Simulation summary

Hole carriers in Ta2NiRuSn2 (I-42d, #122) was studied in r2SCAN + spin-orbit coupling (remark: The undoped crystal's own electrons and holes change the coefficient by 10 μV/K or more up to 10¹⁹ per cm³ at 600 K and up to 10²⁰ at 900 K, and the second set's often at heavier doping and lower temperature too. Those values, of which some even have their sign reversed, hang on the gap, and on giving electrons and holes the same relaxation time. HSE06 gives these bands a gap of 0.64 eV), where its Seebeck coefficient at 300 K (doping 1e+18 per cm³) equals 426 μV/K, its Seebeck coefficient at 300 K (doping 1e+19 per cm³) equals 235 μV/K, its Seebeck coefficient at 300 K (doping 1e+20 per cm³) equals 89 μV/K and its Seebeck coefficient at 300 K (doping 1e+21 per cm³) equals 84 μV/K. CB electrons in Ag4CdSi2S7 (Cc, #9) was studied in HSE06 + spin-orbit coupling, where its Seebeck coefficient at 300 K (doping 1e+18 per cm³) equals -312 μV/K, its Seebeck coefficient at 300 K (doping 1e+19 per cm³) equals -135 μV/K and its Seebeck coefficient at 300 K (doping 1e+20 per cm³) equals -36 μV/K. Within r2SCAN + spin-orbit coupling, hole carriers in Ba4O3 (P-43m, #215) (remark: The undoped crystal's own electrons and holes change the coefficient by 10 μV/K or more up to 10¹⁸ per cm³ at 300 K, up to 10¹⁹ at 600 K and up to 10²⁰ at 900 K, and the second set's often at heavier doping and lower temperature too. Those values, of which some even have their sign reversed, hang on the gap, and on giving electrons and holes the same relaxation time. r2SCAN usually makes a gap too narrow. HSE06 gives these bands a gap of 0.46 eV) is found to have a Seebeck coefficient at 300 K (doping 1e+18 per cm³) of 517 μV/K, a Seebeck coefficient at 300 K (doping 1e+19 per cm³) of 342 μV/K, a Seebeck coefficient at 300 K (doping 1e+20 per cm³) of 161 μV/K and a Seebeck coefficient at 300 K (doping 1e+21 per cm³) of 62 μV/K. Within HSE06 + spin-orbit coupling, hole carriers in WMoSeS3 (P3m1, #156) is found to have a Seebeck coefficient at 300 K (doping 1e+18 per cm³) of 489 μV/K, a Seebeck coefficient at 300 K (doping 1e+19 per cm³) of 294 μV/K, a Seebeck coefficient at 300 K (doping 1e+20 per cm³) of 117 μV/K and a Seebeck coefficient at 300 K (doping 1e+21 per cm³) of 32 μV/K. Hole carriers in double perovskite LiLa2TaO6 was studied in r2SCAN + spin-orbit coupling, where its Seebeck coefficient at 300 K (doping 1e+18 per cm³) equals 782 μV/K, its Seebeck coefficient at 300 K (doping 1e+19 per cm³) equals 584 μV/K, its Seebeck coefficient at 300 K (doping 1e+20 per cm³) equals 385 μV/K and its Seebeck coefficient at 300 K (doping 1e+21 per cm³) equals 188 μV/K. Within HSE06 + spin-orbit coupling, electrons in BiInTe2 (R3m) is found to have a Seebeck coefficient at 300 K (doping 1e+18 per cm³) of 11 μV/K, a Seebeck coefficient at 300 K (doping 1e+19 per cm³) of -8 μV/K, a Seebeck coefficient at 300 K (doping 1e+20 per cm³) of -80 μV/K and a Seebeck coefficient at 300 K (doping 1e+21 per cm³) of -41 μV/K. Within HSE06 + spin-orbit coupling, electrons in Cd4BeTe5 (I-4) is found to have a Seebeck coefficient at 300 K (doping 1e+18 per cm³) of -227 μV/K, a Seebeck coefficient at 300 K (doping 1e+19 per cm³) of -79 μV/K and a Seebeck coefficient at 300 K (doping 1e+20 per cm³) of -22 μV/K. Holes in BaAl2Si2 (Pnma) was studied in HSE06 + spin-orbit coupling, where its Seebeck coefficient at 300 K (doping 1e+18 per cm³) equals 8 μV/K, its Seebeck coefficient at 300 K (doping 1e+19 per cm³) equals 11 μV/K, its Seebeck coefficient at 300 K (doping 1e+20 per cm³) equals 27 μV/K and its Seebeck coefficient at 300 K (doping 1e+21 per cm³) equals 24 μV/K.